Computed values

## Ag2TeI4(100) surface [I4/m], film thickness 16.0 Å
HSE06 results
ionization energy: 6.78 eV

## Sr4O3F2(001) surface [C2/m], film thickness 15.3 Å
r2SCAN results
ionization energy: 4.79 eV

## SrPb2F6(100) surface [Immm], film thickness 8.3 Å
PBEsol results
ionization energy: 6.29 eV

## Cs2IrCl4Br2 [I4/mmm], (100) surface, 3.7 Å film
HSE12 results
remark: doubtful: this k-mesh is coarse for a metal
ionization energy: 7.29 eV

## LiVSe2(11-20) surface [R3m], film thickness 13.4 Å
PBEsol results
ionization energy: 4.62 eV

## PbGeI4 [C2/m], two-dimensional (2D) nanosheet, 3 monolayers
HSE06 results
ionization energy: 6.51 eV

## Rb2SrSn2Se4 [C2/m], (010) surface, 8.4 Å film
r2SCAN results
ionization energy: 4.26 eV

## ordered Sc0.2In0.8N(010) surface [Cm], film thickness 5.3 Å
HSE06 results
ionization energy: 5.22 eV

## PbGe2F6(010) surface [C2/m], film thickness 13.9 Å
LDA results
ionization energy: 6.06 eV

## Zr2PdSe6 [C2/m], (100) surface, 9.9 Å film
HSE06 results
remark: doubtful: this k-mesh is coarse for a metal
ionization energy: 5.11 eV

## Te2O3F2 [P-1], two-dimensional (2D) nanosheet, 2 monolayers
optB88-vdW results
ionization energy: 7.43 eV

## KHS [R3m], (11-20) surface, 9.8 Å film
r2SCAN+rVV10 results
ionization energy: 5.08 eV

## MgCd2SSe2(11-20) surface [P3m1], film thickness 7.8 Å
HISS+SOC results
ionization energy: 6.52 eV

## SrRhO6At(11-20) surface [P312], film thickness 5.4 Å
HSE03 results
ionization energy: 6.24 eV

## CaPb2O2Cl2, sheet
r2SCAN results
ionization energy: 6.39 eV

## KInTe2(100) surface [I4/mcm], film thickness 8.6 Å
HSE06 results
ionization energy: 5.96 eV

## tetragonal TlS(100) surface [I4/mcm], film thickness 3.8 Å
LDA results
ionization energy: 5.54 eV

## CsHO(100) surface [Pnma], film thickness 4.4 Å
r2SCAN results
ionization energy: 3.77 eV

## Na3CoO2(100) surface [P4_2/mnm], film thickness 4.6 Å
PBEsol results
ionization energy: 2.19 eV

## Bi2Te3 [R3m], two-dimensional (2D) nanosheet, 1L
r2SCAN+D4 results
ionization energy: 5.55 eV
observed: Bi2Te3 (R-3m): ionisation energy 5.3 eV (photoemission threshold)

## LaYS3(110) surface [P2_1/m], film thickness 10.6 Å
PBEsol results
ionization energy: 5.85 eV

## SrH4N2(110) surface [I4_1/amd], film thickness 5.8 Å
PBEsol results
ionization energy: 4.13 eV

## NaAg2Cl3(100) surface [I4/mmm], film thickness 7.8 Å
HISS results
ionization energy: 6.89 eV

## ordered ZnSe0.2Te0.8(010) surface [Cm], film thickness 8.5 Å
PBEsol results
ionization energy: 5.27 eV

## ordered Hf0.25Zr0.75Se2 [R-3m], two-dimensional (2D) nanosheet, 3 monolayers
r2SCAN+D3(BJ) results
ionization energy: 5.92 eV

## CrSbS3(001) surface [Pnma], film thickness 6.3 Å
LDA results
ionization energy: 4.77 eV

## ZrS2Br2, Sb atom occupying a S lattice site (site 1 of 2) in a sheet, 25% Sb doping
LDA results
remark: doubtful
ionization energy: 5.52 eV

## TlNO2(10-10) surface [P3_121], film thickness 6.4 Å
r2SCAN+rVV10 results
ionization energy: 5.34 eV

## ZrCuGaSe3 [Cmcm], (010) surface, 13.4 Å film
HSE06 results
ionization energy: 5.01 eV

## rock-salt PbPo(110) surface, film thickness 13.9 Å
r2SCAN+rVV10 results
ionization energy: 4.71 eV

## GaAlNAs [Pmn21], (100) surface, 8.7 Å film
HISS results
ionization energy: 5.73 eV

## Bi2SSe2 [R3m], sheet, 3 layers
HSE06+D3 results
remark: doubtful
ionization energy: 6.72 eV